Simulation summary

HSE gives cubic Ba₂MgO₆Sb in Fm-3m, cubic a density of states within about 0.2 eV of the Fermi level of 0.638 states/eV per atom.
PBEsol+D3 gives tetragonal AsAuCu₂Te₄ in I-42m, tetragonal a density of states within about 0.2 eV of the Fermi level of 0.351 states/eV per atom.
GGA-PBEsol gives monoclinic intermetallic Sr₂Ag₃In in Cm, monoclinic (same cell size and shape as Ba₂Ag₃In) a density of states within about 0.2 eV of the Fermi level of 0.588 states/eV per atom, a Drude plasma energy (mean over directions) of 3.361 eV and a resistivity times mean free path, ρλ (mean over directions) of 20.95 10⁻¹⁶ Ω m².
r2SCAN+rVV10 predicts that tetragonal NiAuTe (nickel gold telluride) in P4/nmm, tetragonal has a density of states within about 0.2 eV of the Fermi level of 0.466 states/eV per atom.
WC predicts that GeSiC in Imm2 (+3% uniaxial strain along [100], other dimensions held) has a density of states within about 0.2 eV of the Fermi level of 0.068 states/eV per atom.
HSE12s predicts that trigonal HfSe₂SnTe₂ in P-3m1, trigonal (-3.6% strain along [0001], no Poisson relaxation) has a density of states within about 0.2 eV of the Fermi level of 0.116 states/eV per atom.
Experiment gives unstrained MnAl (τ, P4/mmm) an ordered moment of 1.94 μB (for Mn). r²SCAN gives cubic manganese aluminum in Pm-3m, cubic (+1.6% (110) biaxial strain) a density of states within about 0.2 eV of the Fermi level of 0.505 states/eV per atom, a mean Fermi velocity of 5.490 10⁵ m/s, a spin polarisation near the Fermi level of -45.22 %, a largest spin moment on one atom of 3.466 μB, an energy relative to the unstrained cell of 5.802 meV/atom and a mean in-plane stress, positive in tension of 4.092 GPa.
GGA-PBEsol predicts that Mg2AuCu in P4/mmm (on the lattice of Mg2AuAg) has a density of states within about 0.2 eV of the Fermi level of 0.305 states/eV per atom, a mean Fermi velocity of 11.03 10⁵ m/s, a Drude plasma energy (mean over directions) of 8.030 eV, a Drude plasma energy (in the basal plane) of 8.059 eV, a Drude plasma energy (along c) of 7.970 eV and a resistivity times mean free path, ρλ (mean over directions) of 9.343 10⁻¹⁶ Ω m².
GGA-PBEsol gives orthorhombic BaCu₄As₂ (barium copper arsenide) in Cmmm, orthorhombic (+2.4% (100) biaxial strain) a density of states within about 0.2 eV of the Fermi level of 0.381 states/eV per atom and a mean in-plane stress, positive in tension of 3.160 GPa.
GGA-PBEsol predicts that monoclinic intermetallic Sr₂CdIn₃ in Cm, monoclinic has a density of states within about 0.2 eV of the Fermi level of 0.376 states/eV per atom, a shear modulus (Hill average) of 26.20 GPa, a Young's modulus (Hill average) of 64.64 GPa, a Drude plasma energy (mean over directions) of 3.172 eV, a resistivity times mean free path, ρλ (mean over directions) of 27.65 10⁻¹⁶ Ω m² and a Poisson's ratio (Hill average) of 0.234.
optB88-vdW gives PdAl2 in Fm-3m (+3.6% biaxial strain in the (001) plane) a density of states within about 0.2 eV of the Fermi level of 0.403 states/eV per atom, a mean Fermi velocity of 10.20 10⁵ m/s, an energy relative to the unstrained cell of 17.73 meV/atom and a mean in-plane stress, positive in tension of 4.323 GPa.
r²SCAN predicts that cubic Y₂AgSi (yttrium silver silicide) in Fm-3m, cubic (same cell size and shape as La₂AgSi) has a density of states within about 0.2 eV of the Fermi level of 0.822 states/eV per atom and a mean Fermi velocity of 3.273 10⁵ m/s.